First-principles data

G0W0@ωB97X-D3(BJ)//ωB97X-D3(BJ) run on gaseous BBrI2, name: bromodiiodoborane finished: binding energy of occupied level 7 (counted from the highest, with levels of like energy grouped) = 13.5 eV, binding energy of occupied level 8 (counted from the highest, with levels of like energy grouped) = 16.2 eV
optB86b-vdW on r2SCAN geometries run on Pd2Si (P-62m, #189), germanium on the palladium site, the lowest of the inequivalent sites (remark: not checked against measurements) finished: solution energy (against bulk Ge and bulk Pd) = 1.73 eV